MgSc2Fe (P4/mmm) / r2SCAN / formation enthalpy -0.04 eV atom⁻¹
MgGeAs2 (I-42d) / HSE06 / a-axis lattice constant 5.955 angstrom / lattice constant c 11.11 angstrom / calculated density 4.162 g/cm3 / avg. NN distance rNN 2.480 angstrom / min. As–1NN distance 2.435 angstrom / longest As bond length in the first coordination shell 2.614 angstrom